Simulation summary

1. orthorhombic CuLiNa2Se2 (Ibam, orthorhombic): GGA-PBE formation energy per atom -0.9 eV per atom
2. monoclinic BaI8 (P2/m, monoclinic): GGA-PBE formation energy per atom -0.6 eV per atom
3. hexagonal Mn2CuNaO6 (P63/mcm, hexagonal): r²SCAN formation energy per atom -1.7 eV per atom
4. tetragonal MnCeSbO (P4/nmm, tetragonal): r²SCAN formation energy per atom -2.0 eV per atom
5. multilayer Ti2CO2 MXene: r2SCAN+rVV10 formation energy per atom -2.3 eV per atom
6. triclinic GeAs2O4F2 (P1, triclinic): GGA-PBE formation energy per atom -1.6 eV per atom
7. rhombohedral Y2Li3AsP2 (R3m, rhombohedral): r²SCAN formation energy per atom -1.3 eV per atom
8. monoclinic TaYCa2O6 (P21/c, monoclinic): HSE formation energy per atom -3.3 eV per atom